Simulation summary

- aminated m-HfO2(001) (bridging NH2: 3.8 nm⁻², bridging OH: 3.8 nm⁻²), those unreacted N-H bonds that were held in place (4 per cell) around the step N-H* + MoO2Cl2 → N-MoO2Cl* + HCl, simulation cell of 1.1 nm²: finite-field PBEsol (remark: not checked against measurements; each bond is taken as a local mode) summed infrared intensity of their stretches (before the step, field normal to the surface) 8 km/mol
- (101)-oriented alpha-cristobalite SiO2 with 4.9 Q3 Si-OH surface sites per nm², those unreacted O-H bonds that were held in place (1 per cell) around the step O-MoOCl3* + NH3 → O-MoOCl2(NH2)* + HCl (earlier: MoOCl4 binds at O-H and loses Cl as HCl), simulation cell of 1.6 nm²: finite-field PBEsol (remark: not checked against measurements; each bond is taken as a local mode) summed infrared intensity of their stretches (before the step, field normal to the surface) 2 km/mol
- hydroxylated monoclinic ZrO2(001), with 7.5 bridging OH per nm², those unreacted O-H bonds that were held in place (4 per cell) around the step O-H* + SiMe3(NMe2) → O-SiMe3* + HNMe2, 1.1 nm² cell: finite-field PBEsol (remark: not checked against measurements; each bond is taken as a local mode) summed infrared intensity of their stretches (before the step, field normal to the surface) 30 km/mol